Calculated properties

SrPbTeO6 [P312] / HSE06 / calculated band gap 3.5 eV
MgPb3Se2Te2 [Cmm2] / PET-MAD-S 1.6 (machine-learned potential) / bulk modulus 36 GPa
Sc2SeTe2 [R-3m] / LDA / volume 25 Å³/atom
ReSn3S6Se2 [Pm] / MGGAC / net magnetic moment 0.2 μB/atom
1T''-vanadium(IV) telluride / BEEF-vdW / density of states within about 0.2 eV of the Fermi level 0.611 states/eV per atom
Mo3Ru2 [R-3m] / PBEsol / volume 15 Å³/atom
Ti3Co5Al2 intermetallic [P4/mmm] / PBEsol / net magnetic moment 0.2 μB/atom
indium gallium chloride (InGaCl6) [C2] / r²SCAN+D3(BJ) / median energy of the optical transitions 9.381 eV
Mg2BeCd2HgS6 [Pm] / r2SCAN / mean electron effective mass 0.23 m_e
NbSn2S3Te2Se [Cm] / rev-vdW-DF2 / volume 26 Å³/atom
Pt3Cu3Ga2 intermetallic [Pmmm] / r2SCAN / volume 14 Å³/atom
Pd3Cu2 intermetallic [R-3m] / r2SCAN / volume 14 Å³/atom
Pt2FeSi [Fmmm] / PET-OMat-S (machine-learned potential) / shear modulus (Hill average) 59.76 GPa / Young's modulus (Hill average) 160.9 GPa / Poisson's ratio (Hill average) 0.346 / longitudinal speed of sound in a polycrystal 4.244 km/s / transverse speed of sound in a polycrystal 2.060 km/s / elastic Debye temperature 286.1 K
barium nickel silver silicide (Ba2NiAg3Si2) [P3m1], at 6 GPa / r2SCAN / change in volume -8.431 %
hafnium titanium carbide (HfTi2C2) [P3m1], at 2.5 GPa / LAK / density of states within about 0.2 eV of the Fermi level 0.338 states/eV per atom
Ti6O [P-31m], -1% uniaxial strain along [0001] / r²SCAN+rVV10 / density of states within about 0.2 eV of the Fermi level 0.665 states/eV per atom
cesium rubidium iridium oxide (Cs2RbIrO6) [Fm-3m] / MACE-MPA-0 (machine-learned potential) / bulk modulus 26 GPa
C6H18Cr2N12 [R-3], at 1 GPa / r²SCAN+rVV10 / lattice constant a 10.90 Å / lattice constant c 10.57 Å / density 1.661 g/cm³ / mean distance to the nearest neighbour 1.120 Å / shortest distance from Cr to its first shell of neighbours 2.036 Å / longest distance from Cr to its first shell of neighbours 2.079 Å
CaFeTeO6 [P312], spins parallel / PBEsol+SOC / largest spin moment on one atom 1.678 μB / largest orbital moment on one atom, in size 0.106 μB
Sn2HgZnS4 [R3m] / PBEsol / mean electron effective mass 0.71 m_e
CoAg3Cu4 intermetallic [P2/m] / PBEsol / longitudinal speed of sound in a polycrystal 4.694 km/s / transverse speed of sound in a polycrystal 2.296 km/s / elastic Debye temperature 324.1 K
PtZrVTe6 [Cm] / HSE06 / net magnetic moment 0.2 μB/atom
AuScBrI3 [P1] / r²SCAN0+SOC / calculated band gap 3.7 eV
Cd4SSe2Te [P-4m2], -0.5% uniaxial strain along [001] / Stillinger-Weber (force field) / volume 28 Å³/atom